Calculated properties

1. bulk AlP (F-43m) in which 3.12% of the phosphorus sites are occupied by germanium (impurity density 7.6×10²⁰ cm⁻³), periodic doping, neutral charge state, lattice vectors held at pristine r2SCAN values, -43m symmetry at the dopant, SOC off: TASK on r2SCAN geometries (remark: not checked against measurements; another form is close in energy, and other methods may prefer it; its carriers are neither clearly free nor bound; the valence band edge is ill-defined) calculated minority-channel Ge p gap-level centroid, E − E_VBM 0.29 eV, calculated bottom of the minority-spin Ge p level in the gap above the valence band edge 0.07 eV, calculated highest energy of the minority-spin Ge p-like gap state above the top of the valence band 0.46 eV, electron filling of the spin-minority Ge p-derived gap level 69 %, minority-spin Ge p gap-level weight on Ge 34 %
2. cubic BN (F-43m) with Ge on 6.25% of the N sites (5.3×10²¹ cm⁻³), periodic array of neutral dopants, at the undoped r2SCAN lattice, site symmetry -43m, no spin-orbit coupling: TASK on r2SCAN geometries (remark: not checked against measurements; another form is close in energy, and other methods may prefer it; its carriers are neither clearly free nor bound; the valence band edge is ill-defined) calculated minority-channel Ge p gap-level centroid, E − E_VBM 2.01 eV, calculated bottom of the minority-spin Ge p level in the gap above the valence band edge 1.59 eV, calculated highest energy of the minority-spin Ge p-like gap state above the top of the valence band 2.52 eV, electron filling of the spin-minority Ge p-derived gap level 69 %, minority-spin Ge p gap-level weight on Ge 36 %